DFT results

Compound, Case, Method, Remark, Total cross section for ionization by electron impact at 8 eV [Å²], Total cross section for ionization by electron impact at 10 eV [Å²], Total cross section for ionization by electron impact at 12 eV [Å²], Total cross section for ionization by electron impact at 15 eV [Å²], Total cross section for ionization by electron impact at 20 eV [Å²], Total cross section for ionization by electron impact at 30 eV [Å²]
gaseous RhCp(CO)(SMe2), name: carbonyl(cyclopentadienyl)(dimethyl sulfide)rhodium, binary-encounter-Bethe (BEB) theory on Hartree-Fock orbitals with an ωB97M-V threshold, not checked against measurements; Hartree-Fock's electronic state may differ from DFT's, 0.397, 1.20, 2.58, 5.06, 10.5, 19.1
gaseous MoCpCl, name: chloro(cyclopentadienyl)molybdenum, binary-encounter-Bethe (BEB) theory on Hartree-Fock orbitals with an ωB97M-V threshold, not checked against measurements; Hartree-Fock's electronic state may differ from DFT's, 0.152, 0.542, 1.59, 3.86, 7.92, 13.5
gaseous CaO, name: calcium monoxide, binary-encounter-Bethe (BEB) theory on Hartree-Fock orbitals with an ωB97M-V threshold, not checked against measurements, 0.701, 2.03, 3.17, 4.50, 5.98, 7.47
gaseous Co(MeCp)2, name: bis(methylcyclopentadienyl)cobalt, binary-encounter-Bethe (BEB) theory on Hartree-Fock orbitals with an ωB97M-V threshold, not checked against measurements; its ionization threshold is unsure; Hartree-Fock's electronic state may differ from DFT's, 0.427, 1.36, 2.74, 4.96, 10.3, 18.9